Calculated properties

monoclinic KLiH2Te2 [Pm]
functional: GGA-PBE
ρ: 2.911 g/cm3
⟨d_NN⟩: 2.026 Å
cell parameter a: 4.799 Å
b-axis lattice constant: 5.218 Å
c-axis length: 7.157 Å
β angle of the conventional unit cell: 105.2 deg

tetragonal ordered CoS0.5Se0.5 [P-4m2]
functional: GGA-PBE
ρ: 5.745 g/cm3
⟨d_NN⟩: 2.160 Å
cell parameter a: 3.725 Å
c-axis length: 4.769 Å
average nearest-neighbor distance at the 4-coordinate Co site: 2.219 Å

WTeO6 [P4/mbm]
functional: GGA-PBEsol
ρ: 6.439 g/cm3
⟨d_NN⟩: 1.906 Å
cell parameter a: 5.258 Å
c-axis length: 7.601 Å
average nearest-neighbor distance at the 5-coordinate Te site: 1.919 Å

H2HgSiO4 [Pm]
functional: GGA-PBEsol
ρ: 7.122 g/cm3
⟨d_NN⟩: 1.395 Å
cell parameter a: 4.624 Å
b-axis lattice constant: 2.857 Å
c-axis length: 5.209 Å
β angle of the conventional unit cell: 93.43 deg

trigonal InB3N2P2 [P3m1]
functional: rev-vdW-DF2
ρ: 3.538 g/cm3
⟨d_NN⟩: 1.861 Å
cell parameter a: 3.109 Å
c-axis length: 13.30 Å
average nearest-neighbor distance at the 3-coordinate In site: 2.034 Å

trigonal TiHf2S3Se3 [P3m1]
functional: rev-vdW-DF2
ρ: 6.085 g/cm3
⟨d_NN⟩: 2.548 Å
cell parameter a: 3.610 Å
c-axis length: 17.84 Å
average nearest-neighbor distance at the 6-coordinate Hf site: 2.595 Å

Mn2IrNi [C2/m]
functional: GGA-PBEsol
ρ: 12.61 g/cm3
⟨d_NN⟩: 2.515 Å
cell parameter a: 8.434 Å
b-axis lattice constant: 2.631 Å
c-axis length: 4.358 Å
β angle of the conventional unit cell: 100.7 deg

monoclinic LiLaO2 [C2/m]
functional: GGA-PBEsol
ρ: 4.218 g/cm3
⟨d_NN⟩: 1.944 Å
cell parameter a: 6.471 Å
b-axis lattice constant: 3.736 Å
c-axis length: 6.178 Å
β angle of the conventional unit cell: 110.4 deg